Simulation summary

At the r2SCAN+rVV10 level, the etch step (*O)2SiF2 + HF(g) + HF(g) → (*O)SiF3 + *OH + HF(g) (HF breaking the Si-O back bond, with a second HF as the proton's relay; once the site has reacted with 1 HF) on amorphous SiO2 terminated with free OH groups at 1.4 per nm² (Si site with initial bond lengths Si-F 1.58, 1.58 Å and Si-O 1.59, 1.60 Å, breaking the 1.60 Å bond, 1.45 nm² cell) (remark: one patch of a glass that a learned potential made; one site of one small amorphous model; the surface is metastable, as it has a lower form) shows a highest occupied energy level of the slab relative to vacuum after the reaction step and removal of any gaseous product of -8.14 eV, a lowest unoccupied eigenvalue of the reacted slab, referenced to the vacuum level, with no gas-phase products present of -2.17 eV and a dipole moment change Δμz per cell (z pointing out of the surface, after minus before the step, any volatile product removed) of 0.09 e Å. According to r2SCAN+rVV10, the reaction GeCl2(g) + H* → GeHCl2* (insertion in a surface bond) at a surface Si atom on (001)-oriented silicon with a chemisorbed hydrogen adlayer (2×1 reconstruction) (cell area 2.36 nm²) (remark: its k-points omit Γ, so the gap may be too wide) has an energy of the slab's highest occupied state with respect to vacuum prior to reaction of -5.38 eV and a lowest unoccupied energy level of the starting slab with respect to vacuum of -3.40 eV.